Calculated properties

| Formula | Case | Theory | Remark | Bader atomic charge q(Si) in the electronic ground state [e] | QTAIM charge of Si in the presence of the core hole, including the hole's charge [e] |
|---|---|---|---|---|---|
| bare β-Si<sub>3</sub>N<sub>4</sub> (0001) surface | surface Si atom (bonded to 3 N, and to C of the adsorbate; 0.2 Å below the adsorbate-free surface's top heavy atom) beside intact adsorbed AlMe2(OiPr), surface coverage 0.67 nm⁻² | r²SCAN on r²SCAN+rVV10 geometries | the surface is metastable, as it has a lower form; at best metastable, as a reacted form is lower | 3.00 | 2.76 |